Calculated properties

Crystal & System & Method & Remark & Quadrupole coupling C_Q of ¹⁷O [MHz] & Field-gradient asymmetry η \\
\hline
reduced-density amorphous InGaZnO$_{4}$ (ρ = 5.24 g cm⁻³) & O atom (bonded to 1 In, 1 Ga and 1 Zn; 3.20 Å from the defect) at interstitial H (charge +1; as a hydroxyl; nearest metals Zn at 2.7 Å, Zn at 2.7 Å, Zn at 2.7 Å, Zn at 3.5 Å and In at 3.8 Å) & r2SCAN meta-GGA & such values missed their lab check; a learned potential made the glass & 5.44 & 0.22 \\